DFT results

DFT-HSE06 predicts that cubic SnBaO3 (Pm-3m) has an assured hole density-of-states effective mass (HSE06) of 5.17 m_0.